{"compound": "α-Al2O3", "space_group": "R-3c", "system": "carbon incorporated on the oxygen sublattice complexed with hafnium incorporated on the aluminum sublattice (C_O–Hf_Al), charge 0, spin 1/2, about C1 symmetry, nucleus: Hf with 5 O at 1.99 to 2.15 Å and 1 C at 2.05 Å, part of the defect, 2.05 Å from the atom with the most spin", "method": "HSE", "remark": "the isotropic part lacks core polarization", "isotropic hyperfine coupling constant of ¹⁷⁷Hf [MHz]": 215, "¹⁷⁷Hf dipolar HFC A_dip (A∥ = A_iso + 2A_dip) [MHz]": 20.0}
{"compound": "Cu(dmap)2(ads) → Cu(CH3N(CH3)CH2C(CH3)O)(dmap)(ads) + H(ads) on θ-CuAl2(001) with Al termination and 2.7 CH3CH(CH2)CH3/nm² preadsorbed", "system": "1.83 nm² cell, dmap: 1-dimethylamino-2-propoxide", "method": "harmonic transition-state theory on optB88-vdW//rev-vdW-DF2", "remark": "the same calculation in rev-vdW-DF2 missed its lab check on clean surfaces' barriers; the surface itself rearranges; the search may have missed a lower arrangement of the layer; any barrier to entering the layer is left out; may be too fast, as any rise to the separated fragments isn't counted", "log10(sr) at 300 °C, with sr the reactive sticking coefficient without blocking by the layer": 0.0}
{"compound": "interstitial H near Si3N4-covered polar faces of GaN", "system": "Ga-face (0001) GaN/amorphous Si3N4 interface 1, 5.0 Å on the a-Si3N4 side, bonded to 1 N in charge state +1, to 1 Si in charge state -1", "method": "r²SCAN", "remark": "one site in one model; its depth differs with its charge; the same calculation in HSE06 missed its lab check", "U_eff = E(q+1) + E(q−1) − 2E(q) at q = 0 [eV]": -2.97}
{"compound": "monoclinic ZrO2", "space_group": "P21/c", "system": "Ag on Zr's site, net spin 0 μB at charge +1 and 1 μB at charge 0", "method": "HISS", "remark": "the same atoms are lower as another defect; the spin is unsure; one charge is never the lowest (negative U); such values missed their lab check", "E_rel (q = 0, from the q = +1 geometry) [eV]": 1.34}
{"compound": "bare Al(111)", "system": "ordered monolayer of the phosphonic acid C8H19O3P (R-PO(OH)2 → RPO3* + H2, R = octyl)", "method": "rev-vdW-DF2", "remark": "not checked against measurements; a thicker slab binds a little more weakly; a small difference, which magnifies errors", "ΔE per added molecule (3.63 → 4.15 molecules/nm², ΔE < 0 favorable) [eV]": -3.9}
{"compound": "clean Si(111) 2×2, adatom/rest-atom reconstructed", "system": "surface Si atom (bonded to 3 Si, and to S of the adsorbate; 0.2 Å above the adsorbate-free surface's top heavy atom) beside reacted EtSH (split into C2H5S (on Si) and H (on Si)), coverage 0.65 × 10¹⁴ cm⁻²", "method": "PBEsol ΔSCF on r2SCAN+rVV10 geometries", "remark": "its lab check passed, but had no case like this; the real surface's full reconstruction is left out; other products may be lower", "binding energy Eb of the silicon 2p3/2 level with respect to the vacuum level of the surface without adsorbates (calibrated to one measured line) [eV]": 104.81, "ΔBE(Si 2p3/2) vs. the substrate peak [eV]": 0.58}
{"compound": "cubic CdTe", "system": "interstitial palladium (Pd_i)", "method": "HSE", "remark": "a lower state may be missing; a further charge may be stable; this method missed its lab check", "highest stable defect charge state [e]": 1, "q_min (lowest stable charge state) [e]": 0.00}
{"compound": "Ta substituting for one N atom 4.3 Å below the (100) surface of TiN", "system": "Ta displaced from the lattice site after relaxation", "method": "r2SCAN+rVV10 on rescaled rev-vdW-DF2 geometries", "remark": "the same calculation in rev-vdW-DF2 missed its lab check on pure metals", "E_subst(Ta_N) relative to Ta(s) and NH3(g) − 3/2 H2 [eV]": 11.96}
{"compound": "hydroxylated wurtzite-phase ZnO(10-10) carrying 3.0 terminal and 3.0 bridging OH with 3.0 co-adsorbed H2O per nm²", "system": "Ti atom (in Cl3Ti; bonded to 3 Cl, and to 2 O of the surface) of the adsorbed product of the step O-H* + TiCl4 → O-TiCl3* + HCl, coverage 0.75 × 10¹⁴ cm⁻²", "method": "HSE06 ΔSCF on r2SCAN+rVV10 geometries", "remark": "not checked against measurements; the product may have lower forms; less sure, as electrons probably drifted into a level that the hole pulls down; less sure for a transition metal in a compound", "titanium 2p3/2 core-electron binding energy shift (ΔCEBE) from Ti bonded to 4 Cl in gaseous TiCl4 [eV]": -2.99}
{"compound": "B on Si's site near the interface of pseudomorphic Si0.75Ge0.25 on Si(001)", "system": "7.5 Å on the silicon side of interface no. 1", "method": "HSE", "remark": "one site in one model; shallow levels aren't counted", "charge state stable throughout the band gap of Si0.75Ge0.25 [e]": -1}
{"compound": "SiMe3Cl adsorbed on amorphous Ta2O5 with 4.7 OH per nm²", "system": "coverage 0.79 per nm², reacted: split into SiC3H9 (on O) and Cl (unbound), 1 Si-Cl bond opened", "method": "RPBE-D3//r2SCAN+rVV10", "remark": "not checked against measurements; one small patch, and a learned potential made the glass; the surface is metastable, as it has a lower form; other products may be lower", "E_ads for reactive adsorption from the gas phase (negative if exothermic) [eV]": -1.35}
{"compound": "zircon-type HfSiO4", "system": "manganese incorporated on the hafnium sublattice (Mn_Hf), total spin moment of 4 μB in the -1 charge state and 5 μB in the -2 charge state", "method": "HSE", "remark": "such barriers missed their lab check, and real ones can be far lower", "classical electron capture barrier at charge -1 from the configuration coordinate diagram [eV]": 1.45, "activation barrier for capture of an electron at charge -1, Marcus model [eV]": 1.68, "Eb,p (classical, CC diagram, q = -2 before capture) [eV]": 1.06, "activation barrier for capture of a hole at charge -2, Marcus model [eV]": 0.51}
{"compound": "Au interstitial in a-Ta2N", "system": "relaxation started from the biggest holes in the network, averaged over sites", "method": "PBEsol on r2SCAN geometries", "remark": "not checked against measurements; a learned potential made the glass; an estimate, as the glass settled further at some sites", "solution energy referenced to bulk Au [eV]": 0.42}
{"compound": "H2O2 oxidation of the Si-H bond in SiH2(NH2)-H, a cluster model of hydrogen-rich nitride or polysilazane, in water", "system": "multistep oxidation in 1 M etchant with 3 extra explicit solvent waters", "method": "DLPNO-CCSD(T)/CBS//B3LYP-D4 plus ωB97M-V/SMD solvation", "remark": "this method missed its lab check; no saddle was found, so a constrained structure stands in for it", "Gibbs free energy of the first transition state (Si-O bond formation) relative to the separated reactants at 25 °C [kJ/mol]": 75.8}
{"compound": "dissociation of CoF(CO)3 into Co(CO)3 and F in the gas phase", "method": "CCSD(T)//ωB97X-D3(BJ)", "remark": "not checked against measurements; some of this molecule's thresholds have a large triples correction; a ground state's spin is unsure; spin-contaminated", "BDE at 0 K [eV]": 4.28}
{"compound": "otherwise adsorbate-free Si0.5Ge0.5(001) 2×1 surface, epitaxially strained to Si (−2.0%)", "system": "reaction AsH2* → AsH* + H* (decomposition of an adsorbed fragment; the group's H moves to a surface Si atom that is two bonds from its site, and its As atom bonds to a surface Ge atom that is two bonds from its site) at the two atoms of one dimer (Si-AsH2 and Si-H), periodic surface cell, 2.36 nm²", "method": "rev-vdW-DF2//r2SCAN+rVV10", "remark": "r2SCAN+rVV10 missed its lab check on barriers; a state with two lone dangling bonds may have a lower, spin-polarized form; its electronic state is in doubt; one random arrangement of the alloy; the reference surface relaxed to a lower form", "reverse activation energy [eV]": 0.46}
{"compound": "a-InGaZnO (In:Ga:Zn = 3:2:1)", "system": "O atom (bonded to 2 In and 1 Ga; 3.67 Å from the defect) at an O vacancy (charge +2; the missing O was bonded to 1 In and 2 Ga; nearest metals In at 2.3 Å, Ga at 2.3 Å, Ga at 2.4 Å, In at 2.9 Å and In at 3.4 Å)", "method": "r²SCAN", "remark": "not checked against measurements; a learned potential made the glass; includes a lasting rearrangement of the glass; without the cell's charged background, about 0.2 eV higher per unit of positive charge; with the core hole its sign may differ", "O 1s binding energy shift in the initial-state approximation, relative to the O mean in the pristine film [eV]": 0.03, "O 1s BE shift (initial state only, same atom, defective minus pristine) [eV]": -0.05}
{"compound": "aqueous conversion of [Co(CH2N5)(CH3N5)(OH)(H2O)3]⁺ (octahedral, singlet, ligand bound by 2 ring N, protonated at ring N) to [Co(CH2N5)2(H2O)4]⁺ (octahedral, singlet, ligand bound by 2 ring N)", "system": "balanced by liquid water; ligand, in any protonation state: 5-aminotetrazolate", "method": "r2SCAN-D4/SMD//B3LYP-D4 with no outer waters", "remark": "not checked against measurements", "change in standard Gibbs free energy at 25 °C [kJ/mol]": 29.6}
{"compound": "wurtzite AlN", "space_group": "P63mc", "system": "gallium incorporated on the aluminum sublattice complexed with lithium incorporated on the aluminum sublattice (Ga_Al–Li_Al), charge -1, spin 1/2, about Cs symmetry, nucleus: Ga with 4 N at 1.92 to 1.97 Å, part of the defect, 1.93 Å from the atom with the most spin", "method": "HSE", "remark": "the isotropic part lacks core polarization", "⁶⁹Ga principal hyperfine coupling constant (smallest in magnitude) [MHz]": -90.2, "middle principal value of A(⁶⁹Ga) by magnitude [MHz]": -90.8, "largest-magnitude principal value of the ⁶⁹Ga hyperfine tensor [MHz]": -92.0}
{"compound": "gaseous Y(NH2)3", "system": "name: triamidoyttrium", "method": "binary-encounter-Bethe (BEB) theory on G0W0 levels//ωB97X-D3(BJ)", "remark": "not checked against measurements", "peak electron-impact total ionization cross section (TICS) [Å²]": 14.2, "electron energy at the ionization cross section maximum [eV]": 72}
{"compound": "the aqueous cleavage of the Si-N bond of Si(OH)2F-NHSiH3 (a cluster model of silicon nitride) by H2PO4⁻", "system": "3 further explicit waters, etchant at 1 mol/L, associative path", "method": "PBE0-D3(BJ)/SMD//B3LYP-D4", "remark": "this method missed its lab check", "complexation free energy at 25 °C (reactant complex minus separated reactants) [kJ/mol]": -7.8, "Gibbs free energy of the first transition state (Si-O bond formation) relative to the separated reactants at 25 °C [kJ/mol]": 16.1, "free-energy difference at 25 °C (first intermediate, an adduct, minus separated reactants) [kJ/mol]": 5.7, "Gibbs free energy of the second transition state (H transfer) relative to the separated reactants at 25 °C [kJ/mol]": 28.2, "relative Gibbs energy of the adduct INT2 (25 °C, separated reactants as zero) [kJ/mol]": 0.2, "ΔG(separated reactants → Si-N cleavage TS3) at 25 °C [kJ/mol]": 9.5}
{"compound": "La2Si2O7 glass", "system": "reaction La-O + NH3 → La-NH2 + H-O of one molecule with one La-O bond, attack at the La of one LaO8 unit, on a typical 2.43 Å bond whose leaving O is linked to 1 Si and 2 La at 108° and 157° to it", "method": "r2SCAN+rVV10", "remark": "barely checked against measurements; a learned potential made the glass; other bonds change too; probably about 0.2 eV too low, to judge by coupled cluster on molecules; the search is unsure in glasses with a metal; includes a lasting rearrangement of the glass; a higher saddle may lie on the way", "TS energy (relative to the isolated molecule and bare glass) [eV]": 1.27}
{"compound": "adsorbate-free Ag(111) surface", "system": "ordered monolayer of the carboxylic acid C12H22O2 (R-COOH → RCOO* + ½ H2, R = undec-10-enyl), grafting density 5.56 molecules/nm², 2 per simulation cell", "method": "rev-vdW-DF2", "remark": "not checked against measurements", "average reaction energy per adsorbate (uncoated surface and gas as reference, negative = favourable) [eV]": -1.11, "grafting energy per unit area from the vapour onto the ungrafted surface (negative = favourable) [eV/nm²]": -6.1, "work function of the bare surface [eV]": 4.77}
{"compound": "ordered Mg0.5Zn0.5Se", "space_group": "P-4m2", "system": "fluorine incorporated on the selenium sublattice (F_Se), alloy with ordered site occupancies", "method": "DD-RSH-CAM", "distance between F and its nearest neighbor Mg in the +1 charge state [angstrom]": 1.89, "displacement of F from the lattice site in charge state +1 [angstrom]": 0.86, "distance between F and its nearest neighbor Mg in the -1 charge state [angstrom]": 1.85, "displacement of F from the lattice site in charge state -1 [angstrom]": 1.38}